First-principles data

- Ca3SiGe5 (R3), -0.8% biaxial strain in the (0001) plane: PET-MAD-S 1.6 (machine-learned potential) mean atomic volume 22.5 Å3/atom
- Pb2HgSeTe2 (I4mm, no. 107): PET-OMat-S (machine-learned potential) mean atomic volume 32.4 Å3/atom
- TaNbSe5 (I4mm), at 2 GPa: GGA-PBEsol mean atomic volume 37.1 Å3/atom
- Co3NiSi8 (Cmmm), at 5 GPa: PET-OMAD-S (machine-learned potential) mean atomic volume 12.2 Å3/atom